{"formula": "Gd-doped wurtzite AlN with Gd on 16.7% of cation sites", "case": "(0001) epitaxial film, +2% biaxial strain, alloy modeled by one Al40Gd8N48 SQS", "xc": "DFT (LDA)", "remark": "the same calculation in HSE06 missed its lab check; 4f levels left out", "computed E_g (counting any defect levels) [eV]": 3.1}
{"formula": "polar orthorhombic (Pca21) HfO2 with Y on 3.12% of the cation sites, Sc on 3.12% of the cation sites and compensating vacancies on 1.56% of the O sites", "case": "stress-free, one quasi-random Hf30YScO63 cell, lowest unconstrained path found for polarization reversal in 32 formula units", "xc": "HSE06 on r²SCAN+rVV10 geometries", "computed E_g (at the transition state) [eV]": 5.1}
{"formula": "polar orthorhombic (Pca21) Hf0.5Zr0.5O2 with Sn on 6.25% of the cation sites", "case": "(001) film at 0% biaxial strain, one quasi-random Hf15Zr15Sn2O64 cell", "xc": "HSE06 on r²SCAN+rVV10 geometries", "remark": "not checked against measurements", "computed E_g (counting any defect levels) [eV]": 5.4}
{"formula": "tetragonal (P42/nmc) ZrO2 with Sr on 3.12% of the cation sites and compensating vacancies on 1.56% of the O sites", "case": "clamped to the polar phase's (001) plane at +1% biaxial strain, in its own lowest orientation, one quasi-random Zr31SrO63 cell", "xc": "DFT (LDA)", "remark": "not checked against measurements; the tetragonal cell is distorted, and is tetragonal only on average", "computed E_g (counting any defect levels) [eV]": 4.0}
{"formula": "tetragonal (P42/nmc) Hf0.5Zr0.5O2 with Y on 6.25% of the cation sites and compensating vacancies on 1.56% of the O sites", "case": "clamped to the polar phase's (111) plane at -1% biaxial strain, in its own lowest orientation, one quasi-random Hf15Zr15Y2O63 cell", "xc": "HSE06 on r²SCAN+rVV10 geometries", "remark": "not checked against measurements; the tetragonal cell is distorted, and is tetragonal only on average", "computed E_g (counting any defect levels) [eV]": 5.8}
{"formula": "tetragonal HfO2:Al,P (P42/nmc, 6.25% Al and 6.25% P relative to all cations)", "case": "fully relaxed, single Hf28Al2P2O64 SQS", "xc": "DFT (LDA)", "remark": "not checked against measurements; the tetragonal cell is distorted, and is tetragonal only on average", "computed E_g (counting any defect levels) [eV]": 4.3}
{"formula": "t-phase Hf0.5Zr0.5O2 (space group P42/nmc) with 6.25 cation% Ge", "case": "Hf15Zr15Ge2O64 SQS supercell, one configuration, matched to the polar phase's (001) plane at -1% biaxial strain, own lowest-energy orientation", "xc": "HSE06 on r²SCAN+rVV10 geometries", "remark": "not checked against measurements", "computed E_g (counting any defect levels) [eV]": 6.0}
{"formula": "rock salt AlN with Zn on 12.5% of the cation sites and Hf on 12.5% of the cation sites", "case": "stress-free, one quasi-random Al36Zn6Hf6N48 cell", "xc": "DFT (LDA)", "remark": "the same calculation in HSE06 missed its lab check", "computed E_g (counting any defect levels) [eV]": 1.6}